* wurtzite GaN (P63mc), Mn on Ga's site next to Si on Ga's site, charge +1, spin 2, about Cs symmetry, nucleus: Si with 4 N at 1.75 to 1.79 Å, part of the defect, 3.2 Å from the atom with the most spin: PBEsol on HSE06 geometries (remark: the isotropic part lacks core polarization) Fermi-contact hyperfine coupling a for silicon-29 -3.94 MHz, axial spin-dipolar term b of the ²⁹Si A-tensor (A∥ = a_iso + 2b) -0.43 MHz
* ordered Hf0.5Zr0.5O2 (Pc), (Mg_{Hf}–Ti_{Hf}) defect complex, 0 charge state, polar o-phase, Hf and Zr ordered on alternate (001) planes: r2SCAN QTAIM charge of a single Zr atom 4.5 Å away from the defect centre 2.67 e, QTAIM charge of a single O atom 4.8 Å away from the defect centre -1.32 e, QTAIM charge of a single Zr atom 4.9 Å away from the defect centre 2.68 e
* bare Rh(111) substrate, ordered monolayer of the phosphonic acid C18H39O3P (R-PO(OH)2 → RPO3* + H2, R = octadecyl), 4.6 molecules/nm², 2 per cell: BEEF-vdW on rev-vdW-DF2 geometries (remark: this kind of calculation missed its lab check; such changes were mostly too negative) overlayer-induced change in work function ΔW -0.88 eV
* sinoite (Si2N2O), (B_{Si}–O_{N}) defect complex, charge -1, spin 1/2, about C1 symmetry, nucleus: Si with 1 O at 1.61 Å and 3 N at 1.73 to 1.74 Å, 2.74 Å from the atom with the most spin: HSE06 (remark: this charge is never the stable one; the isotropic part lacks core polarization) Fermi-contact hyperfine coupling a for silicon-29 -20.8 MHz, axial spin-dipolar term b of the ²⁹Si A-tensor (A∥ = a_iso + 2b) -0.90 MHz
* hydroxylated α-Al2O3(0001), with 15.3 bridging OH per nm², band of the C-O stretch of CO bonded to Ru (the higher in wavenumber of 2 such; one mode per cell) at the reacting site after the step Ru(chd)(CO)3 → Ru(chd)(CO)2* + CO (chd = 1,3-cyclohexadiene), 1.4 nm² cell: r2SCAN+rVV10 (remark: not checked against measurements; the product may have lower forms) infrared intensity I_⊥ (per cell, field perpendicular to the surface plane) 0.7 km/mol
* adsorbed BH2 on Me-amd-precovered (2.4 nm⁻²) Ru(10-15), 1.69 nm² cell, Me-amd: N,N'-dimethylacetamidinate: rev-vdW-DF2 shortest adsorbate-to-substrate B–Ru bond distance 2.13 Å, shortest adsorbate-to-substrate H–Ru bond distance 1.90 Å, d_max(B-H) within the adsorbate 1.36 Å
* the product complex of the gas-phase protolysis RuCp2 + CH3C(O)OH → Ru(CH3C(O)O)Cp + CpH, singlet: PBE0-D3(BJ)//ωB97X-D3(BJ) (remark: not checked against measurements) H − H(separated reactants) at 298 K 96.2 kJ mol⁻¹
* atomic F on the Ru/Si-terminated CsCl-type RuSi(110) surface, 1.4 F atoms/nm², most stable site: r2SCAN+rVV10 on rescaled rev-vdW-DF2 geometries (remark: the same calculation in rev-vdW-DF2 missed its lab check on pure metals) binding energy of F with respect to gaseous HF less half a H2 molecule, negative if exothermic -0.99 eV
* monoclinic ZrO2, (C_{O}–La_{Zr}) defect complex, charge -1, on the O site with 4 Zr at 2.15 to 2.27 Å, atom: Zr with 6 O at 2.04 to 2.40 Å and 1 C at 2.10 Å, 2.1 Å from the defect: r2SCAN ground-state partial charge on zirconium from Bader analysis 2.47 e, Bader charge difference Δq of Zr (defective minus pristine crystal) -0.19 e
* amorphous In-Ga-Zn oxide (In:Ga:Zn = 2:1:1), In atom (neighbours O at 2.03, 2.07, 2.12, 2.15 and 2.16 Å; nearest metal In at 3.14 Å; 4.92 Å from the defect) at an O vacancy with one H 3.2 Å away (charge 0; as H on metal; the missing O was bonded to 2 Ga and 1 Zn; the metals nearest to the vacant site are Ga at 1.8 Å, In at 1.9 Å, Zn at 1.9 Å, Ga at 3.2 Å and Ga at 3.3 Å): HSE06 on r2SCAN geometries (remark: not checked against measurements; a learned potential made the glass; this method's Ga and In couplings were 30 to 70% too small in two measured radicals; the isotropic part lacks core polarization; this form is never the stable one in HSE06) Fermi contact term for ¹¹⁵In 83.0 MHz, smallest-magnitude principal value of the ¹¹⁵In hyperfine tensor 81.0 MHz, ¹¹⁵In HFCC (intermediate-magnitude principal component) 81.0 MHz, ¹¹⁵In hyperfine interaction along the principal axis of strongest coupling 87.0 MHz
* p(2×1)-O/W(110) (0.5 ML, threefold hollow), N atom (in C2H6N; bonded to 2 C, and to 2 W of the surface) of the adsorbed product of the step Hf(NMe2)4 → Hf(NMe2)3* + NMe2*, adsorbed at an areal density of 0.88/nm²: r2SCAN ΔSCF on r2SCAN+rVV10 geometries (remark: not checked against measurements; the product may have lower forms) N 1s core-level shift relative to N bonded to 2 C and Hf in gas-phase Hf(NMe2)4 (adsorbate-free surface's work function added) 0.59 eV, initial-state N 1s CLS (ref.: N bonded to 2 C and Hf in gas-phase TDMAHf, work function Φ of the adsorbate-free surface added) 2.93 eV, final-state (screening) part of the N 1s shift (relative to N bonded to 2 C and Hf in gaseous Hf(NMe2)4, after adding the adsorbate-free surface's work function) -2.34 eV
* GaN, layered hexagonal, buckling suppressed by constraint, cation-site dopants Li (4.17%) and Nb (4.17%), unstressed, disorder represented by a single Ga44Li2Nb2N48 quasirandom cell: LDA (remark: not checked against measurements) unit-cell parameter a 3.288 Å, lattice parameter c 4.669 Å
* Mn solute diffusion in the bcc Mo lattice: RPBE (remark: the same calculation in r2SCAN missed its lab check) excess energy of Mn on a substitutional site over the most favorable Mn configuration there 0.00 eV, energy of the Mn–vacancy complex on Mo sites above the most stable Mn configuration there 2.70 eV
* Ru2Al3 (I4/mmm), suspended 1.21 nm diameter [110]-oriented nanowire, 37-atom Al22Ru15 repeat unit: PBEsol on rescaled r2SCAN geometries (remark: not checked against measurements) energy per atom relative to the bulk crystal at 0 K (excess atoms referenced to Ru metal) 0.685 eV/atom, nominal-area surface energy γ (0 K, excess atoms at the chemical potential of bulk Ru metal) 2.46 J m⁻²
* 2H-MoTe2 (P63/mmc) doped on the Te site to O/(O + Te) = 6.25% (1.6×10²¹ cm⁻³), layered bulk crystal, periodic neutral dopants, pristine r2SCAN+rVV10 cell, no SOC: HSE06 on r2SCAN+rVV10 geometries (remark: not checked against measurements; other states lie between the host-like edges) calculated doped-supercell band gap (filled to empty bands, sampled k-points) 0.500 eV
* MgAl2O4 spinel (Fd-3m), Sc_{Mg}, Δμ_i = 0 for all elements, relative to the elemental phases: HSE06 (remark: a hybrid suits this metal reservoir poorly; not checked against measurements) formation energy with the Fermi level at midgap -1.45 eV, favoured charge state with the Fermi energy at the middle of the band gap 1 e, charge-state +1 formation energy (E_F at the VB maximum) -5.04 eV, charge-state 0 formation energy (E_F at the VB maximum) 1.78 eV